Simulation summary

monoclinic Ag3As11 in Cm, no. 8, under biaxial strain of +1% in the (001) plane; DSH; calculated smallest direct gap 1.326 eV
orthorhombic Ta6TiVCo4 in Amm2, no. 38; DFT-LDA; density of states within about 0.4 eV of the Fermi level 0.989 states/eV per atom
hexagonal dimanganese nitride in P63/mmc, no. 194; PET-OMat-S (machine-learned potential); volume 8.8 Å³ per atom
orthorhombic SnPbGe4 in Imm2, no. 44; r²SCAN; volume 27.5 Å³ per atom
tetragonal zinc indium selenide in P-42m, no. 111, under biaxial strain of +2% in the (001) plane; r2SCAN+D4; energy relative to the unstrained cell 3.387 meV/atom; mean in-plane stress, positive in tension 0.978 GPa
trigonal Sn4HfS4Se6 in P3m1, no. 156; PET-OMAD-S+D3(BJ) (machine-learned potential); elastic constant C44 15.40 GPa; Poisson's ratio (Hill average) 0.263
monoclinic LiSbO2 in C2/c, no. 15; GGA-PBEsol; formation energy -1.62 eV per atom
rhombohedral HgCd6SeTe6 in R3m, no. 160; r²SCAN; calculated band gap 0.31 eV